Computed values

Calculations on the gas-phase dissociative electron attachment e⁻ + MoO(OEt) → Mo(OEt) + O⁻ with PBE0-D3(BJ)//ωB97X-D3(BJ) (remark: not checked against measurements) yield a thermochemical threshold energy at 0 K of 5.14 eV.

Calculations on the gas-phase EI fragmentation pathway RhS2 + e⁻ → RhS + S⁺ + 2e⁻ with r2SCAN-D4//ωB97X-D3(BJ) (remark: not checked against measurements; a ground state's spin is unsure; a species has a lower, rearranged form) yield a thermochemical threshold energy at 0 K of 14.14 eV.

With B2GP-PLYP-D3(BJ)//ωB97X-D3(BJ), we obtain for the gas-phase dissociative electron attachment e⁻ + InMe(vinyl) → InMe + C2H3⁻ (remark: not checked against measurements) a thermochemical threshold energy at 0 K of 0.81 eV.

Calculations on cleavage of the AlH2–vinyl bond upon electron attachment to the isolated molecule to give AlH2 and the C2H3⁻ anion with CCSD(T)//ωB97X-D3(BJ) (remark: not checked against measurements) yield a thermochemical threshold energy at 0 K of 3.23 eV.

With r2SCAN-D4//ωB97X-D3(BJ), we obtain for the gas-phase dissociative electron attachment e⁻ + Mo(MeCp)(CO) → Mo(CO) + MeCp⁻ (remark: not checked against measurements; a ground state's spin is unsure) a thermochemical threshold energy at 0 K of 2.28 eV.

With ωB97M-V//ωB97X-D3(BJ), we obtain for the gas-phase ion-pair formation e⁻ + SbH2(SH) → SbH2⁺ + SH⁻ + e⁻ (remark: not checked against measurements) a thermochemical threshold energy at 0 K of 8.85 eV.

With B2GP-PLYP-D3(BJ)//ωB97X-D3(BJ), we obtain for dissociative electron ionisation of isolated GeCl(NH2)2 (products: GeCl(NH2), NH2⁺, 2 e⁻) (remark: not checked against measurements) a thermochemical threshold energy at 0 K of 12.51 eV.

With CCSD(T)//ωB97X-D3(BJ), we obtain for the gas-phase dissociative ionization e⁻ + S(OH)(OEt) → S(OEt) + OH⁺ + 2 e⁻ (remark: not checked against measurements) a thermochemical threshold energy at 0 K of 16.03 eV.

With PBE0-D3(BJ)//ωB97X-D3(BJ), we obtain for the gas-phase dissociative ionization e⁻ + AlH2(OEt) → AlH(OEt) + H⁺ + 2 e⁻ (remark: not checked against measurements) a thermochemical threshold energy at 0 K of 17.01 eV.

Calculations on the gas-phase ion-pair formation e⁻ + HfF4 → HfF3⁺ + F⁻ + e⁻ with r2SCAN-D4//ωB97X-D3(BJ) (remark: not checked against measurements) yield a thermochemical threshold energy at 0 K of 11.66 eV.

Calculations on electron-impact dissociative attachment of CClI2 gas forming CClI and I⁻ with B2GP-PLYP-D3(BJ)//ωB97X-D3(BJ) (remark: not checked against measurements) yield a thermochemical threshold energy at 0 K of -1.04 eV.

With ωB97M-V//ωB97X-D3(BJ), we obtain for the gas-phase dissociative electron attachment e⁻ + MeCHO → CH2CHO⁻ + H (parent molecule: acetaldehyde) (remark: not checked against measurements) a thermochemical threshold energy at 0 K of 2.25 eV.

With B2GP-PLYP-D3(BJ)//ωB97X-D3(BJ), we obtain for the gas-phase ion-pair formation e⁻ + 4-MeC6H4NH2 → C7H8N⁺ (SMILES Cc1ccc([NH])cc1) + H⁻ + e⁻ (parent molecule: 4-methylaniline) (remark: not checked against measurements) a thermochemical threshold energy at 0 K of 10.81 eV.

Calculations on dissociative ionization of gas-phase CCl2Br2 by electron impact to give CCl2Br⁺ + Br + 2e⁻ with r2SCAN-D4//ωB97X-D3(BJ) yield a thermochemical threshold energy at 0 K of 10.04 eV.

With PBE0-D3(BJ)//ωB97X-D3(BJ), we obtain for the gas-phase dissociative electron attachment e⁻ + SeBr2 → SeBr⁻ + Br (remark: not checked against measurements) a thermochemical threshold energy at 0 K of -0.30 eV.

With ωB97M-V//ωB97X-D3(BJ), we obtain for the gas-phase dissociative electron attachment e⁻ + PhCF3 → Ph + CF3⁻ (parent molecule: trifluoromethylbenzene) (remark: not checked against measurements) a thermochemical threshold energy at 0 K of 2.97 eV.

Calculations on the gas-phase EI fragmentation pathway RuO2F2 + e⁻ → RuOF2 + O⁺ + 2e⁻ with B2GP-PLYP-D3(BJ)//ωB97X-D3(BJ) (remark: not checked against measurements) yield a thermochemical threshold energy at 0 K of 17.61 eV.

With PBE0-D3(BJ)//ωB97X-D3(BJ), we obtain for the gas-phase dissociative electron attachment e⁻ + CHF2Cl → CF2Cl + H⁻ (remark: not checked against measurements) a thermochemical threshold energy at 0 K of 3.53 eV.

With r2SCAN-D4//ωB97X-D3(BJ), we obtain for the gas-phase dissociative electron attachment e⁻ + GeH3Me → GeH3 + CH3⁻ (remark: not checked against measurements) a thermochemical threshold energy at 0 K of 3.19 eV.

With ωB97M-V//ωB97X-D3(BJ), we obtain for the gas-phase ion-pair dissociation e⁻ + BCl2(O2CH) → BCl(O2CH)⁺ + Cl⁻ + e⁻ (remark: not checked against measurements) a thermochemical threshold energy at 0 K of 8.29 eV.

With B2GP-PLYP-D3(BJ)//ωB97X-D3(BJ), we obtain for the gas-phase ion-pair formation e⁻ + RuO2(OH) → RuO(OH)⁺ + O⁻ + e⁻ (remark: not checked against measurements) a thermochemical threshold energy at 0 K of 11.89 eV.

Calculations on dissociative electron ionisation of isolated Mo(CF3)Cl5 to Mo(CF3)Cl4⁺ + Cl + 2e⁻ (cation rearranged) with r2SCAN-D4//ωB97X-D3(BJ) (remark: not checked against measurements) yield a thermochemical threshold energy at 0 K of 10.24 eV.

With PBE0-D3(BJ)//ωB97X-D3(BJ), we obtain for the gas-phase EI fragmentation pathway C2F5Cl + e⁻ → CF2ClCF2 + F⁺ + 2e⁻ (parent molecule: chloropentafluoroethane) a thermochemical threshold energy at 0 K of 22.55 eV.

Calculations on the gas-phase DEA reaction ReOF + e⁻ → ReO⁻ + F with PBE0-D3(BJ)//ωB97X-D3(BJ) (remark: not checked against measurements) yield a thermochemical threshold energy at 0 K of 4.28 eV.

Calculations on the gas-phase dissociative ionization e⁻ + SiCl2(SH) → SiCl2 + SH⁺ + 2 e⁻ with PBE0-D3(BJ)//ωB97X-D3(BJ) (remark: not checked against measurements) yield a thermochemical threshold energy at 0 K of 12.55 eV.

With PBE0-D3(BJ)//ωB97X-D3(BJ), we obtain for the gas-phase dissociative ionization e⁻ + ReO2Br → ReOBr + O⁺ + 2 e⁻ (remark: not checked against measurements) a thermochemical threshold energy at 0 K of 20.47 eV.

Calculations on the gas-phase DEA reaction TeO2F2 + e⁻ → TeOF2⁻ + O with r2SCAN-D4//ωB97X-D3(BJ) (remark: not checked against measurements) yield a thermochemical threshold energy at 0 K of -0.13 eV.

With B2GP-PLYP-D3(BJ)//ωB97X-D3(BJ), we obtain for the gas-phase ion-pair formation e⁻ + SnH2F2 → SnH2F⁺ + F⁻ + e⁻ (remark: not checked against measurements) a thermochemical threshold energy at 0 K of 9.71 eV.

Calculations on the gas-phase EI fragmentation pathway CrCl4 + e⁻ → CrCl3 + Cl⁺ + 2e⁻ with r2SCAN-D4//ωB97X-D3(BJ) (remark: not checked against measurements) yield a thermochemical threshold energy at 0 K of 16.00 eV.

With PBE0-D3(BJ)//ωB97X-D3(BJ), we obtain for the gas-phase dissociative ionization e⁻ + GeMe3(CF3) → GeMe3 + CF3⁺ + 2 e⁻ (remark: not checked against measurements) a thermochemical threshold energy at 0 K of 12.45 eV.

With ωB97M-V//ωB97X-D3(BJ), we obtain for the gas-phase dissociative ionization e⁻ + GaMe2(PH3) → GaMe(PH3) + CH3⁺ + 2 e⁻ (remark: not checked against measurements) a thermochemical threshold energy at 0 K of 11.22 eV.

Calculations on the gas-phase EI fragmentation pathway HfCl2(OH)2 + e⁻ → HfCl(OH)2 + Cl⁺ + 2e⁻ with B2GP-PLYP-D3(BJ)//ωB97X-D3(BJ) (remark: not checked against measurements) yield a thermochemical threshold energy at 0 K of 18.22 eV.